{"compound": "bare Pd(111)", "system": "S atom (bonded to H and C, and to 2 Pd of the surface) of intact adsorbed EtSH, coverage 0.95 per nm²", "method": "RPBE ΔSCF on r2SCAN+rVV10 geometries", "remark": "its lab check passed, but had no case like this", "S 2p3/2 binding energy (referenced to the Fermi level, calibrated to one measured line) [eV]": 163.65}
{"compound": "HfO2/SiO2/Si0.75Ge0.25(001) (channel strained to Si)", "system": "added S atom (bonded to 1 Si at 2.06 Å and 1 Ge at 2.31 Å with an angle of 96°; 0.1 Å into the Si0.75Ge0.25 from the Si0.75Ge0.25/SiO2 interface at the channel's upper face) at a Si dangling bond (backed by one Ge, one O and one Si) with added S (charge +1; at the Si0.75Ge0.25/SiO2 interface at the channel's upper face) in a stack", "method": "r2SCAN ΔSCF on HSE06 geometries", "remark": "atoms' shifts narrowly missed their lab check; one small model of the interface; the alloy is an ordered stand-in; the defect has rebonded away from its first site", "S 2p3/2 BE referenced to the Si0.75Ge0.25 VBM (calibrated to a single experimental peak) [eV]": 162.00}
{"compound": "hydroxylated monoclinic HfO2 (001) facet with 7.6 μ-OH groups per nm²", "system": "S atom (bonded to 2 H, and to Hf of the surface; donating 2 H bonds to O) of intact adsorbed H2S, coverage 0.95 × 10¹⁴ cm⁻²", "method": "PBEsol ΔSCF on r2SCAN+rVV10 geometries", "remark": "its lab check passed, but had no case like this", "S 2p3/2 BE (vs. E_vac of the adsorbate-free surface, one-point calibration to experiment) [eV]": 168.72}
{"compound": "clean (010) face of orthorhombic NiSi (Pnma, shortest axis b)", "system": "S atom (in C4H9S; bonded to C, and to 2 Si of the surface) of reacted BuSH (split into C4H9S (on Si) and H (on Si)), coverage 0.89 × 10¹⁴ cm⁻²", "method": "RPBE ΔSCF on r2SCAN+rVV10 geometries", "remark": "its lab check passed, but had no case like this; the thin slab distorts; the surface is metastable, as it has a lower form; other products may be lower", "S 2p3/2 binding energy (referenced to the Fermi level, calibrated to one measured line) [eV]": 162.74}